Rb2ClF (space group P4/mmm)
functional: PBE+D3
remark: doubtful: the cell and its end members may not have kept one structure
ΔH_mix relative to RbF (Fm-3m) and RbCl (Fm-3m): 105.2 meV atom⁻¹